First-principles data

pre-reaction complex of the gas-phase protolysis RhCl(PF3)2 + HN(CH3)2 → Rh(N(CH3)2)(PF3)2 + HCl, singlet state by ωB97X-D3(BJ) -> length of the Rh–Cl bond that is cleaved in the reaction 2.34 Å, Mayer bond order of the Rh–Cl bond broken in the reaction 0.72, length of the H–N bond that is cleaved in the reaction 1.02 Å, Mayer bond order of the H–N bond broken in the reaction 0.92, Rh–N distance (bond formed in the reaction) 2.15 Å, Mayer bond order of the new Rh–N bond made by the reaction 0.42
the reaction ScBr* → Sc* + Br* on Sc/Si-terminated ScSi(010) (axes c < a < b) by harmonic transition-state theory on r2SCAN+rVV10//rev-vdW-DF2 (remark: the same calculation in rev-vdW-DF2 missed its lab check on barriers) -> log10(k1/s⁻¹), forward step, T = 200 °C 5.2, log10(k1/s⁻¹), forward step, T = 300 °C 6.5, log10(k1/s⁻¹), forward step, T = 400 °C 7.4, log10 of the backward rate constant in site⁻¹ s⁻¹ at 300 °C and unit coverages 12.0
bulk CuCl (F-43m), etch reaction CuCl(s) + CH3SH(g) → Cu(SCH3)(g) + HCl(g) by HSE06-D3(BJ)//r2SCAN+rVV10 (remark: only r2SCAN+rVV10 has a lab check's verdict) -> overall ΔE per removed atom 2.97 eV
elementary step CHCF* + * → CCF* + H* on Ir(100) by rev-vdW-DF2 (remark: this method missed its lab check) -> forward activation barrier from the adsorbed reactant 1.16 eV, saddle-point energy with respect to the gaseous reactant -3.28 eV
diffusion of the pair of substitutional W and a vacancy on Si sites along the (113) twin boundary in C54 TiSi2, with a the shortest axis and c the longest by RPBE (remark: not checked against measurements) -> segregation energy referenced to the identical defect in bulk TiSi2 (negative values favor segregation) -2.79 eV
a-In–Ga–Zn–O with cation ratio In:Ga:Zn = 1:2:1, Zn atom (neighbours O at 1.93, 1.93 and 2.08 Å; nearest metal Ga at 2.81 Å; 2.14 Å from the defect) at an O vacancy with one H 2.0 Å away (charge 0; as H on metal; the missing O was bonded to 2 Ga and 1 Zn; the metals nearest to the vacant site are Ga at 1.6 Å, Zn at 2.1 Å, Ga at 2.3 Å, Ga at 3.1 Å and Zn at 3.1 Å) by LAK on r2SCAN geometries (remark: not checked against measurements; a learned potential made the glass; the isotropic part lacks core polarization; this form is never the stable one in HSE06) -> ⁶⁷Zn Fermi contact coupling constant 216 MHz, smallest-magnitude ⁶⁷Zn A-tensor principal component 204 MHz, ⁶⁷Zn hyperfine tensor eigenvalue of second-largest magnitude 208 MHz, ⁶⁷Zn hyperfine principal value (largest in magnitude) 237 MHz
monoclinic HfO2, pair made of an interstitial N atom and substitutional Ti on the Hf site, net spin moment: 0 μB for charge -1, 1 μB for charge -2, metastable defect configuration for charge -2 by HSE06 (remark: one charge is never the lowest (negative U); such energies were too low in their lab check) -> vertical emission energy for radiative capture of an electron by the defect in charge state -1 0.49 eV, E_opt (vertical), electron photoionization to the conduction band from charge -2 2.61 eV
phosphorus substituting for silicon at the B20 CoSi(001)–O-terminated α-quartz SiO2(0001) coincidence interface, substitutional solute on the Si sublattice at 1.2 Å from the interfacial plane, 1.54 nm² per solute, 8:7 supercell matching, rotation 0°, in-plane strain in SiO2 of 2.9% and 1.8% by r²SCAN (remark: not checked against measurements; an idealized interface, with no sites tried inside the SiO2; the partner has distorted; r2SCAN probably overstates its magnetism; the host has moments that may be an artifact; the interface was relaxed in a higher electronic state) -> segregation energy from substitutional solution in the CoSi bulk (negative when the solute is bound) -0.82 eV